Computed values

| Crystal | Theory | Remark | Thermochemical reaction threshold ΔE(0 K) [eV] |
|---|---|---|---|
| gas-phase dissociative electron attachment e⁻ + CoCp(PF3) → Co(PF3) + Cp⁻ | r2SCAN-D4//ωB97X-D3(BJ) | not checked against measurements | 2.39 |
| gas-phase dissociative ionization e⁻ + AsMe2(OSiMe3) → AsMe2 + OSiMe3⁺ (rearranged) + 2 e⁻ | B2GP-PLYP-D3(BJ)//ωB97X-D3(BJ) | not checked against measurements | 9.73 |